Calculated properties

* ZnPbCs2F6 in Fm-3m: DFT-r2SCAN volume per atom 18.2 Å³ per atom
* V2Se in P4/nmm: r²SCAN+rVV10 volume per atom 15.7 Å³ per atom